{"compound": "PdBr2 (palladium bromide)", "space_group": "C2/c", "system": "+2.4% shear deformation between [001] and [010]", "method": "DFT-LDA", "calculated Eg^dir [eV]": 0.733}
{"compound": "Al2NP", "space_group": "R3m", "method": "PBEsol0", "calculated Eg^dir [eV]": 0.816}
{"compound": "GeSiO4", "space_group": "F-43m", "method": "DFT (PBE)", "calculated Eg^dir [eV]": 4.299}
{"compound": "AlBN2", "space_group": "P3m1", "system": "-1.5% biaxial strain parallel to (0001)", "method": "DFT (PBE)", "calculated Eg^dir [eV]": 4.953}